Relaxed structures from a DFT study of these cases:
- dimethylbis(methylcyclopentadienyl)hafnium adsorbed on bare Co(0001)
- the reaction Hf(MeCp)2Me2 → Hf(MeCp)2Me* + Me* (Hf(MeCp)2Me2 = dimethylbis(methylcyclopentadienyl)hafnium) on bare Co(0001)
- the reaction Hf(MeCp)2Me2 → C14H19Hf* + H* (by C-H scission; Hf(MeCp)2Me2 = dimethylbis(methylcyclopentadienyl)hafnium) on bare Co(0001)
- the reaction Hf(MeCp)2Me2 → Hf(MeCp)Me2* + MeCp* (Hf(MeCp)2Me2 = dimethylbis(methylcyclopentadienyl)hafnium) on bare Co(0001)

They can include metastable forms and reference structures, such as a clean host or a free molecule. Learned potentials proposed many of the starting structures, and made any amorphous part.

A slab (C14Co112H20Hf, net moment 200.2 μB), relaxed in r2SCAN+rVV10 with the first 56 atoms held:
147
Lattice="13.0347 0 0 -6.5174 11.2884 0 0 0 27.5" pbc="T T F"
Co 3.724 0.538 6
Co 10.242 0.538 6
Co -0.466 1.344 6
Co 6.052 1.344 6
Co 1.862 2.15 6
Co 8.38 2.15 6
Co 4.19 2.956 6
Co 10.707 2.956 6
Co 0 3.763 6
Co 6.517 3.763 6
Co 2.328 4.569 6
Co 8.845 4.569 6
Co -1.862 5.375 6
Co 4.655 5.375 6
Co 0.466 6.182 6
Co 6.983 6.182 6
Co -3.724 6.988 6
Co 2.793 6.988 6
Co -1.397 7.794 6
Co 5.121 7.794 6
Co 0.931 8.601 6
Co 7.448 8.601 6
Co -3.259 9.407 6
Co 3.259 9.407 6
Co -0.931 10.213 6
Co 5.586 10.213 6
Co -5.121 11.02 6
Co 1.397 11.02 6
Co 5.121 0.269 8.001
Co 11.638 0.269 8.001
Co 0.931 1.075 8.001
Co 7.448 1.075 8.001
Co 3.259 1.881 8.001
Co 9.776 1.881 8.001
Co -0.931 2.688 8.001
Co 5.586 2.688 8.001
Co 1.397 3.494 8.001
Co 7.914 3.494 8.001
Co 3.724 4.3 8.001
Co 10.242 4.3 8.001
Co -0.466 5.107 8.001
Co 6.052 5.107 8.001
Co 1.862 5.913 8.001
Co 8.38 5.913 8.001
Co -2.328 6.719 8.001
Co 4.19 6.719 8.001
Co 0 7.526 8.001
Co 6.517 7.526 8.001
Co -4.19 8.332 8.001
Co 2.328 8.332 8.001
Co -1.862 9.138 8.001
Co 4.655 9.138 8.001
Co 0.466 9.945 8.001
Co 6.983 9.945 8.001
Co -3.724 10.751 8.001
Co 2.793 10.751 8.001
Co -0.468 1.345 10.041
Co 6.045 1.342 10.049
Co 0.469 6.173 10.05
Co 0.938 8.598 10.043
Co -0.944 10.206 10.044
Co 1.394 11.022 10.042
Co 3.709 0.549 10.11
Co 10.244 0.54 10.052
Co 1.884 2.144 10.088
Co 8.376 2.155 10.056
Co 4.179 2.94 10.093
Co 10.701 2.961 10.054
Co 0.008 3.759 10.052
Co 6.512 3.757 10.058
Co 2.33 4.567 10.059
Co 8.844 4.574 10.053
Co -1.866 5.379 10.053
Co 4.649 5.36 10.06
Co 6.974 6.178 10.054
Co -3.736 7.009 10.081
Co 2.796 6.982 10.055
Co -1.397 7.795 10.056
Co 5.129 7.794 10.064
Co 7.471 8.602 10.12
Co -3.272 9.415 10.11
Co 3.27 9.403 10.059
Co 5.589 10.208 10.084
Co -5.13 10.99 10.083
Co 0.888 1.092 11.935
Co 5.154 0.267 11.96
Co 11.618 0.295 11.995
Co 7.454 1.085 11.971
Co 9.767 1.888 11.974
Co -0.944 2.717 11.958
Co 5.587 2.688 11.985
Co 1.395 3.521 11.997
Co 7.911 3.501 11.984
Co 3.73 4.285 12.023
Co 10.237 4.301 11.983
Co -0.461 5.105 11.973
Co 6.039 5.098 11.977
Co 1.87 5.922 11.982
Co 8.372 5.904 11.963
Co -2.331 6.696 11.968
Co 4.192 6.705 11.967
Co 0.034 7.509 11.952
Co 6.553 7.507 12.005
Co 2.335 8.327 11.975
Co -1.839 9.125 11.989
Co 4.639 9.105 12.021
Co 0.48 9.933 11.952
Co 2.764 10.754 11.951
Co 6.939 9.92 12.113
Co -3.759 10.808 12.068
Co -4.133 8.369 12.195
Co 3.254 1.828 12.258
H 2.769 3.299 13.049
H -1.746 8.754 13.734
C 5.608 10.29 13.675
H 11.587 0.009 13.768
C -2.807 8.352 13.829
C 2.75 0.558 13.891
H 4.796 9.54 13.882
H 0.606 1.275 14.04
H -1.073 10.791 14.032
H -2.647 7.311 14.155
C 1.463 0.79 14.51
H 5.776 7.262 14.554
Hf -4.921 9.557 14.552
H 8.29 6.388 14.704
H 6.039 10.349 14.698
H -2.962 8.853 14.828
C 3.562 0.033 14.972
C -1.482 11.141 14.992
H 5.511 0.818 15.193
C 6.531 7.63 15.24
C 7.859 7.161 15.324
C 1.463 0.369 15.849
H -1.16 10.435 15.762
H 4.254 9.064 15.909
C -3.75 11.164 16.124
C 6.331 8.609 16.25
C -4.533 7.869 16.369
H 0.652 0.469 16.557
H -3.517 7.725 16.706
C 5.026 9.211 16.664
C 7.559 8.759 16.933
H 5.101 10.281 16.872
H -3.388 10.817 17.082
H 4.679 8.727 17.58
H -5.305 9.419 17.769

A slab (C14Co112H20Hf, net moment 199.5 μB), relaxed in r2SCAN+rVV10 with the first 56 atoms held:
147
Lattice="13.0347 0 0 -6.5174 11.2884 0 0 0 27.5" pbc="T T F"
Co 3.724 0.537 6
Co 10.242 0.537 6
Co -0.466 1.344 6
Co 6.052 1.344 6
Co 1.862 2.15 6
Co 8.38 2.15 6
Co 4.19 2.957 6
Co 10.707 2.957 6
Co 0 3.763 6
Co 6.517 3.763 6
Co 2.328 4.569 6
Co 8.845 4.569 6
Co -1.862 5.375 6
Co 4.655 5.375 6
Co 0.465 6.182 6
Co 6.983 6.182 6
Co -3.724 6.988 6
Co 2.793 6.988 6
Co -1.397 7.794 6
Co 5.121 7.794 6
Co 0.931 8.601 6
Co 7.448 8.601 6
Co -3.259 9.407 6
Co 3.259 9.407 6
Co -0.931 10.213 6
Co 5.586 10.213 6
Co -5.121 11.02 6
Co 1.397 11.02 6
Co 5.121 0.269 8.001
Co 11.638 0.269 8.001
Co 0.931 1.075 8.001
Co 7.448 1.075 8.001
Co 3.259 1.881 8.001
Co 9.776 1.881 8.001
Co -0.931 2.688 8.001
Co 5.586 2.688 8.001
Co 1.397 3.494 8.001
Co 7.914 3.494 8.001
Co 3.724 4.3 8.001
Co 10.242 4.3 8.001
Co -0.465 5.107 8.001
Co 6.052 5.107 8.001
Co 1.862 5.913 8.001
Co 8.38 5.913 8.001
Co -2.328 6.719 8.001
Co 4.19 6.719 8.001
Co 0 7.526 8.001
Co 6.517 7.526 8.001
Co -4.19 8.332 8.001
Co 2.328 8.332 8.001
Co -1.862 9.138 8.001
Co 4.655 9.138 8.001
Co 0.466 9.945 8.001
Co 6.983 9.945 8.001
Co -3.724 10.751 8.001
Co 2.793 10.751 8.001
Co 10.235 0.543 10.042
Co 6.051 1.336 10.041
Co 0.462 6.187 10.041
Co 6.959 6.181 10.024
Co -3.708 7.005 10.022
Co 2.8 6.992 10.048
Co 5.578 10.204 10.048
Co 3.714 0.552 10.076
Co -0.455 1.336 10.068
Co 1.858 2.141 10.14
Co 8.374 2.166 10.093
Co 4.182 2.948 10.058
Co 10.722 2.969 10.1
Co 0.02 3.757 10.059
Co 6.545 3.765 10.08
Co 8.861 4.532 10.097
Co 2.323 4.564 10.062
Co -1.881 5.364 10.091
Co 4.647 5.363 10.06
Co -1.397 7.795 10.061
Co 5.12 7.792 10.066
Co 0.932 8.599 10.062
Co 7.448 8.591 10.061
Co -3.265 9.421 10.066
Co 3.256 9.407 10.064
Co -0.936 10.207 10.053
Co -5.132 11.028 10.065
Co 1.397 11.014 10.053
Co 5.584 2.68 11.931
Co -0.447 5.13 11.943
Co 8.369 5.949 11.883
Co 11.607 0.236 11.958
Co 5.124 0.257 11.965
Co 7.442 1.042 11.959
Co 9.782 1.875 11.968
Co -0.885 2.659 11.983
Co 3.728 4.301 11.992
Co 6.058 5.116 11.976
Co 1.87 5.95 11.952
Co -2.353 6.74 11.986
Co 4.188 6.717 11.983
Co -0.008 7.532 11.983
Co 6.523 7.5 12.011
Co -4.191 8.322 11.994
Co 2.329 8.338 11.99
Co -1.866 9.143 11.985
Co 4.648 9.122 11.987
Co 0.463 9.93 11.984
Co 6.962 9.906 11.957
Co 2.785 10.745 11.984
Co -3.742 10.755 11.988
Co 0.887 1.002 12.105
Co 3.274 1.88 12.115
Co 1.41 3.533 12.071
Co 7.897 3.485 12.182
Co 10.267 4.312 12.158
H 7.457 2.498 13.837
H -1.82 4.019 13.854
C 2.514 3.009 13.981
C 1.067 3.158 14.046
C 1.582 0.87 14.111
C 2.856 1.594 14.113
C 0.502 1.812 14.084
H 3.19 3.786 14.334
Hf 8.506 5.406 14.271
H -0.491 1.596 14.459
C 7.545 3.378 14.527
H 0.588 4.008 14.519
H -5.027 11.157 14.517
C -2.404 4.676 14.552
H 6.704 8.057 14.601
H 4.268 0.089 14.752
H 4.909 1.731 14.771
H -1.716 5.481 14.83
H 4.962 5.773 14.877
C 4.014 1.133 14.956
H 6.548 3.48 14.963
C 7.28 7.402 15.242
H -3.717 8.307 15.178
H 8.224 2.989 15.303
H 10.498 4.02 15.428
C 8.653 7.547 15.566
C 5.351 5.801 15.901
C 6.769 6.273 15.929
H 3.758 1.216 16.02
H 5.252 4.807 16.339
H 4.711 6.482 16.469
C 9 6.507 16.457
C 7.841 5.717 16.672
H -3.061 6.338 16.889
H 7.776 4.839 17.299

A slab (C14Co112H20Hf, net moment 199.6 μB), relaxed in r2SCAN+rVV10 with the first 56 atoms held:
147
Lattice="13.0347 0 0 -6.5174 11.2884 0 0 0 27.5" pbc="T T F"
Co 3.724 0.538 6
Co 10.242 0.538 6
Co -0.466 1.344 6
Co 6.052 1.344 6
Co 1.862 2.15 6
Co 8.38 2.15 6
Co 4.19 2.956 6
Co 10.707 2.956 6
Co 0 3.763 6
Co 6.517 3.763 6
Co 2.328 4.569 6
Co 8.845 4.569 6
Co -1.862 5.375 6
Co 4.655 5.375 6
Co 0.466 6.182 6
Co 6.983 6.182 6
Co -3.724 6.988 6
Co 2.793 6.988 6
Co -1.397 7.794 6
Co 5.121 7.794 6
Co 0.931 8.601 6
Co 7.448 8.601 6
Co -3.259 9.407 6
Co 3.259 9.407 6
Co -0.931 10.213 6
Co 5.586 10.213 6
Co -5.121 11.02 6
Co 1.397 11.02 6
Co 5.121 0.269 8.001
Co 11.638 0.269 8.001
Co 0.931 1.075 8.001
Co 7.448 1.075 8.001
Co 3.259 1.881 8.001
Co 9.776 1.881 8.001
Co -0.931 2.688 8.001
Co 5.586 2.688 8.001
Co 1.397 3.494 8.001
Co 7.914 3.494 8.001
Co 3.724 4.3 8.001
Co 10.242 4.3 8.001
Co -0.466 5.107 8.001
Co 6.052 5.107 8.001
Co 1.862 5.913 8.001
Co 8.38 5.913 8.001
Co -2.328 6.719 8.001
Co 4.19 6.719 8.001
Co 0 7.526 8.001
Co 6.517 7.526 8.001
Co -4.19 8.332 8.001
Co 2.328 8.332 8.001
Co -1.862 9.138 8.001
Co 4.655 9.138 8.001
Co 0.466 9.945 8.001
Co 6.983 9.945 8.001
Co -3.724 10.751 8.001
Co 2.793 10.751 8.001
Co 10.235 0.543 10.042
Co 6.051 1.335 10.04
Co 0.462 6.187 10.042
Co 6.959 6.181 10.024
Co -3.708 7.005 10.022
Co 2.8 6.991 10.048
Co 5.578 10.203 10.047
Co 3.714 0.551 10.075
Co -0.454 1.335 10.067
Co 1.858 2.14 10.142
Co 8.374 2.166 10.093
Co 4.182 2.947 10.057
Co 10.723 2.97 10.1
Co 0.02 3.757 10.059
Co 6.545 3.766 10.08
Co 8.862 4.532 10.097
Co 2.322 4.564 10.062
Co -1.88 5.363 10.091
Co 4.647 5.363 10.059
Co -1.397 7.795 10.061
Co 5.119 7.792 10.065
Co 0.932 8.599 10.062
Co 7.448 8.59 10.061
Co -3.266 9.422 10.067
Co 3.255 9.406 10.063
Co -0.936 10.207 10.052
Co -5.131 11.028 10.065
Co 1.397 11.013 10.053
Co 5.586 2.68 11.93
Co -0.446 5.128 11.944
Co 8.369 5.949 11.884
Co 11.606 0.237 11.958
Co 5.125 0.257 11.963
Co 7.443 1.042 11.959
Co 9.783 1.875 11.968
Co -0.884 2.66 11.981
Co 3.729 4.301 11.988
Co 6.058 5.116 11.976
Co 1.87 5.948 11.954
Co -2.352 6.739 11.986
Co 4.188 6.717 11.983
Co -0.008 7.531 11.983
Co 6.524 7.501 12.01
Co -4.19 8.322 11.994
Co 2.328 8.337 11.99
Co -1.867 9.142 11.984
Co 4.647 9.122 11.987
Co 0.461 9.931 11.985
Co 6.961 9.904 11.956
Co 2.785 10.745 11.984
Co -3.743 10.757 11.992
Co 0.886 1.001 12.104
Co 3.276 1.884 12.118
Co 1.413 3.529 12.08
Co 7.898 3.485 12.181
Co 10.267 4.313 12.161
H 7.446 2.503 13.834
H -1.824 4.005 13.851
C 2.517 2.986 13.986
C 1.596 0.841 14.109
C 2.867 1.572 14.111
C 0.511 1.777 14.089
C 1.067 3.127 14.051
H 3.186 3.765 14.346
Hf 8.507 5.405 14.271
H -0.479 1.554 14.468
C 7.533 3.382 14.525
H 0.585 3.971 14.529
H -5.006 11.126 14.511
C -2.408 4.658 14.552
H 6.719 8.065 14.605
H 4.282 0.069 14.742
H 4.922 1.711 14.758
H -1.717 5.456 14.842
C 4.029 1.113 14.949
H 4.953 5.806 14.883
H 6.533 3.492 14.952
C 7.29 7.405 15.246
H -3.701 8.298 15.186
H 8.202 2.989 15.307
H 10.486 3.995 15.421
C 8.664 7.541 15.571
C 5.351 5.815 15.904
C 6.772 6.277 15.931
H 3.779 1.197 16.015
H 5.251 4.813 16.325
H 4.719 6.487 16.489
C 9.004 6.497 16.461
C 7.841 5.713 16.673
H -3.058 6.322 16.894
H 7.769 4.835 17.299

A slab (C14Co112H20Hf, net moment 199.7 μB), relaxed in r2SCAN+rVV10 with the first 56 atoms held:
147
Lattice="13.0347 0 0 -6.5174 11.2884 0 0 0 27.5" pbc="T T F"
Co 3.724 0.538 6
Co 10.242 0.538 6
Co -0.466 1.344 6
Co 6.052 1.344 6
Co 1.862 2.15 6
Co 8.38 2.15 6
Co 4.19 2.956 6
Co 10.707 2.956 6
Co 0 3.763 6
Co 6.517 3.763 6
Co 2.328 4.569 6
Co 8.845 4.569 6
Co -1.862 5.375 6
Co 4.655 5.375 6
Co 0.466 6.182 6
Co 6.983 6.182 6
Co -3.724 6.988 6
Co 2.793 6.988 6
Co -1.397 7.794 6
Co 5.121 7.794 6
Co 0.931 8.601 6
Co 7.448 8.601 6
Co -3.259 9.407 6
Co 3.259 9.407 6
Co -0.931 10.213 6
Co 5.586 10.213 6
Co -5.121 11.02 6
Co 1.397 11.02 6
Co 5.121 0.269 8.001
Co 11.638 0.269 8.001
Co 0.931 1.075 8.001
Co 7.448 1.075 8.001
Co 3.259 1.881 8.001
Co 9.776 1.881 8.001
Co -0.931 2.688 8.001
Co 5.586 2.688 8.001
Co 1.397 3.494 8.001
Co 7.914 3.494 8.001
Co 3.724 4.3 8.001
Co 10.242 4.3 8.001
Co -0.466 5.107 8.001
Co 6.052 5.107 8.001
Co 1.862 5.913 8.001
Co 8.38 5.913 8.001
Co -2.328 6.719 8.001
Co 4.19 6.719 8.001
Co 0 7.526 8.001
Co 6.517 7.526 8.001
Co -4.19 8.332 8.001
Co 2.328 8.332 8.001
Co -1.862 9.138 8.001
Co 4.655 9.138 8.001
Co 0.466 9.945 8.001
Co 6.983 9.945 8.001
Co -3.724 10.751 8.001
Co 2.793 10.751 8.001
Co 6.52 3.759 10.045
Co 4.656 5.375 10.041
Co 6.99 6.179 10.035
Co 0.932 8.603 10.047
Co 1.397 11.02 10.046
Co 3.708 0.531 10.106
Co 10.244 0.538 10.06
Co -0.461 1.338 10.067
Co 6.044 1.338 10.053
Co 1.866 2.147 10.072
Co 8.378 2.149 10.056
Co 4.183 2.95 10.057
Co 10.705 2.957 10.054
Co -0.003 3.764 10.051
Co 2.328 4.572 10.052
Co 8.848 4.57 10.057
Co -1.868 5.385 10.065
Co 0.463 6.18 10.052
Co -3.724 6.997 10.07
Co 2.789 6.989 10.054
Co -1.408 7.799 10.077
Co 5.122 7.802 10.058
Co 7.469 8.612 10.106
Co -3.271 9.442 10.106
Co 3.271 9.405 10.069
Co -0.942 10.212 10.062
Co 5.586 10.212 10.081
Co -5.113 11.006 10.123
Co 5.133 0.26 11.99
Co 11.619 0.3 12.007
Co 0.911 1.106 12.001
Co 7.448 1.075 11.97
Co 3.301 1.915 12.03
Co 9.77 1.885 11.978
Co -0.943 2.713 11.975
Co 5.614 2.702 11.96
Co 1.392 3.518 11.965
Co 7.919 3.493 11.982
Co 3.726 4.314 11.971
Co 10.236 4.298 11.98
Co -0.468 5.113 11.98
Co 6.042 5.096 11.951
Co 1.865 5.914 11.981
Co 8.356 5.901 11.966
Co -2.324 6.703 12.032
Co 4.18 6.712 11.963
Co 0.034 7.515 11.962
Co 6.514 7.471 11.978
Co 2.325 8.328 11.978
Co -1.861 9.144 12.008
Co 4.643 9.106 12.041
Co 0.466 9.935 11.967
Co 2.766 10.751 11.962
Co -4.134 8.306 12.091
Co 6.909 9.908 12.1
Co -3.788 10.815 12.22
C -2.873 8.178 13.739
H 3.333 1.968 13.809
H -1.988 8.886 13.824
C 5.618 10.149 13.793
C 3.249 0.837 13.917
H 4.644 9.614 13.925
H 5.358 11.23 13.936
H 1.046 1.001 14
H -2.441 7.164 13.957
C 1.91 0.318 14.103
Hf 7.7 8.707 14.283
H 6.167 0.099 14.436
H 5.999 5.971 14.416
H -3.248 8.415 14.77
H 6.035 9.99 14.822
C 4.087 0.261 14.977
H 8.619 5.779 14.958
H 5.714 1.644 15.125
C 6.554 6.601 15.098
H 4.017 7.744 15.054
C 5.525 0.568 15.195
C -4.592 10.689 15.262
C 7.932 6.488 15.401
C -3.217 10.746 15.749
C 5.988 7.622 15.9
C 4.533 7.939 15.998
H -5.38 10.843 16.003
H 5.854 0.217 16.175
H 4.351 8.976 16.285
C 8.231 7.458 16.389
H -2.86 10.202 16.617
C 7.04 8.164 16.684
H 4.07 7.303 16.757
H -3.84 7.626 16.847
H 6.939 8.96 17.409
